Computed values

Calculations on the gas-phase dissociative ionization e⁻ + Mg(NMe2) → Mg⁺ + NMe2 + 2 e⁻ with CCSD(T)//ωB97X-D3(BJ) (remark: not checked against measurements) yield a thermochemical threshold energy at 0 K of 8.93 eV.

With HSE06 ΔSCF on r²SCAN geometries, we obtain for a Zn atom (neighbours O at 1.91, 1.97, 2.11, 2.31 and 2.41 Å; nearest metal Ga at 2.86 Å) in a-In–Ga–Zn–O with cation ratio In:Ga:Zn = 1:4:1 (defect-free, melt-quenched sample 1) (remark: not checked against measurements; a learned potential made the glass) a core-level Zn 2p binding-energy shift (relative to its element's mean in the defect-free film) of 0.66 eV.

With r²SCAN-D4//PBE0-D3(BJ), we obtain for the gas-phase reaction P(OEt)3 → PH(OEt)2 + MeCHO (remark: not checked against measurements) an activation enthalpy at 298 K (one step) of 233.8 kJ/mol.

Calculations on the surface obtained by adsorbing 7.7 HBr per nm² on bare a-InGaZnO₄ (1.16 nm² surface cell) with r²SCAN+rVV10 (remark: a rebuilt layer, which a real surface needn't reach; one patch of a glass that a learned potential made) yield a number of broken back bonds in the cell of 13.

With PBEsol on HSE06 geometries, we obtain for the Taᵢ defect in diamond cubic silicon (space group Fd3̄m, #227) (charge +2, spin 3/2, about Td symmetry, nucleus: Si with 4 Si at 2.35 to 2.36 Å, 9.73 Å from the atom with the most spin, mean of 12 alike) (remark: sensitive to the k-mesh; the isotropic part lacks core polarization) an isotropic ²⁹Si hyperfine coupling a of -1.26 MHz and an axial ²⁹Si hyperfine coupling b (A∥ = a + 2b) of -0.18 MHz.

Calculations on N/RhSi(011) with Si termination (MnP-type, b < a < c setting) (surface cell area 1.58 nm²) with optB88-vdW//rev-vdW-DF2 (remark: not checked against measurements; the surface itself rearranges; at best metastable in rev-vdW-DF2; lies above a mixture of thinner and denser layers in rev-vdW-DF2; the program warned about an electronic state) yield a mean formation energy per adsorbate (13.3 per nm², against N2(g)) of 0.64 eV.

With DFT-r2SCAN, we obtain for GaAs (F-43m) with Mg on 3.7% of the Ga sites (8.1×10²⁰ cm⁻³) (periodic array of neutral dopants, at the undoped r2SCAN lattice, no spin-orbit coupling) (remark: the same calculation in HSE06 missed its lab check) a computed change in the band gap (undoped host with as many holes in jellium) of 0.007 eV, a rise of the absorption edge (undoped host with as many holes in jellium) of 0.477 eV, an optical effective mass (undoped host with as many holes in jellium) of 0.415 m_e and a unscreened plasma energy (undoped host with as many holes in jellium) of 1.64 eV.

Calculations on the gas-phase reaction GaBr3(PMe3) → GaBr3 + PMe3 with ωB97M-V//PBE0-D3(BJ) (remark: this method missed its lab check) yield a bond dissociation enthalpy at 298 K of 141.3 kJ/mol, a Gibbs energy of reaction at 298 K and 1 bar of 93 kJ/mol, a Gibbs energy of reaction at 500 K and 1 bar of 58 kJ/mol and a Gibbs energy of reaction at 700 K and 1 bar of 22 kJ/mol.

With DFT-HSE06, we obtain for t-phase (P42/nmc) Hf₀.₅Zr₀.₅O₂ with Si dopants on 6.25% of cation sites and non-charge-compensating vacancies on 1.56% of O sites (fully relaxed, single Hf₁₅Zr₁₅Si₂O₆₃ SQS) (remark: the same calculation in r2SCAN+rVV10 missed its lab check; the tetragonal cell is distorted, and is tetragonal only on average; the cell is held, and may deform if free) a mean static permittivity (at fixed strain) of 45.0, a lowest principal static permittivity (at fixed strain) of 19.4, a middle principal static permittivity (at fixed strain) of 41.1 and a highest principal static permittivity (at fixed strain) of 74.7.

Calculations on gold cluster (n = 6) on a bare WC(0001) substrate with an tungsten-terminated surface (most stable isomer not lying flat on the surface) with r²SCAN+rVV10 yield a shortest Au-Au distance within the cluster of 2.67 Å, a shortest distance to a surface W atom of 2.66 Å, a net Bader charge on the cluster of -2.59 e, a net Hirshfeld spin moment on the cluster of 0.0 μB and an adhesion energy against the free cluster frozen in this shape (positive if bound) of 14.18 eV.

Calculations on F on O's site in amorphous Ga-Zn oxide (Ga:Zn = 5:1) (at an O site originally bonded to Ga at 1.80 Å, Ga at 1.83 Å, Zn at 2.03 Å) with HSE06 (relaxed in HSE06) (remark: a learned potential made the glass; not checked against measurements; one site in one model) yield a reaction energy of filling the O vacancy (negative if favourable) (from ½F2, charge 0 when empty and +1 when filled, Fermi level at the conduction band minimum) of -3.17 eV and a reaction energy of filling the O vacancy (negative if favourable) (from ½F2, charge +2 when empty and +1 when filled, Fermi level at the conduction band minimum) of -5.12 eV.

Calculations on the gas-phase dissociative electron attachment e⁻ + TeH(iPr) → TeH + iPr⁻ with CCSD(T)//ωB97X-D3(BJ) (remark: not checked against measurements) yield a thermochemical threshold energy at 0 K of 2.29 eV.